Y₃Sc₂InN₆ [P2/m, No. 10] was studied in r2SCAN meta-GGA, where its average electron effective mass equals 0.30 m_e. Within DFT (PBE), Hf₃ZrS₇Se [Cm, No. 8] is found to have an average electron effective mass of 0.50 m_e. Within DFT (PBE), La₂CdTiO₆ [Fm-3m, No. 225] is found to have an average electron effective mass of 0.84 m_e. yttrium orthoaluminate [Imma, No. 74] was studied in WC, where its average electron effective mass equals 0.77 m_e. Cs₂SiSe₃ [C2/m, No. 12] ([001], [010] shear strain component = +3.6%) was studied in DFT (PBEsol), where its average electron effective mass equals 1.21 m_e. Within DFT (PBE), Pb2SSe [Pmm2] is found to have an average electron effective mass of 0.13 m_e. AgH₄GaO₄ [P2/m, No. 10] was studied in PBE+D3, where its average electron effective mass equals 0.36 m_e. Within BLYP+D3, CaCu2O4 [I41/a] (-3% biaxial strain in the (001) plane) is found to have an average electron effective mass of 2.49 m_e. Within PBE+D3, Li8PbO6 [R-3] (+4.5% shear strain between [1-100] and [0001]) is found to have an average electron effective mass of 0.68 m_e. Within DFT (PBEsol), YScTa₂O₈ [P2, No. 3] (ε_biax = +0.8% in the (001) plane) (remark: doubtful) is found to have an average electron effective mass of 1.87 m_e. Sc₃InAlN₅ [Cm, No. 8] was studied in DFT (PBE), where its average electron effective mass equals 0.46 m_e. GeSi₂O₆ [C2, No. 5] (ε_biax = +1.5% in the (100) plane) was studied in AM05, where its average electron effective mass equals 0.56 m_e.